Computed values

Task: estimate the r2SCAN on r2SCAN+rVV10 geometries result for intact adsorbed Sn(NMe2)4 on O-precovered Ru(0001) (0.25 ML, hcp sites, 2×2) (surface coverage 0.99 nm⁻²) (remark: at best metastable, as a reacted form is lower; a bond of the surface opens).
Answer: surface work function in the presence of the adsorbate 4.34 eV

Q: What does r2SCAN on r2SCAN+rVV10 geometries give for intact adsorbed SiH3(NiPr2) on uncovered (110) face of molybdenum (surface coverage 0.89 nm⁻²) (remark: at best metastable, as a reacted form is lower)?
A: The surface work function in the presence of the adsorbate is 3.52 eV.